Calculated properties

## triclinic AuF₆Sb in P1̄
r2SCAN meta-GGA results
Eg (r2SCAN, no SOC): 1.84 eV

## AlI2Cl in Cm
r2SCAN meta-GGA results
Eg (r2SCAN, no SOC): 2.95 eV